Computed values

Calculations on aqueous [TiO(C2H5NO2)(H2O)4]²⁺ (distorted octahedral, singlet, ligand bound by 1 carboxyl O, protonated at amine N; ligand, in any protonation state: glycinate) with B3LYP-D4/C-PCM with no outer waters yield a bond length from Ti to the ligand's carboxyl O of 1.930 Å, a bond length from Ti to oxo of 1.621 Å, a shortest bond length from Ti to water of 2.089 Å and a longest bond length from Ti to water of 2.414 Å.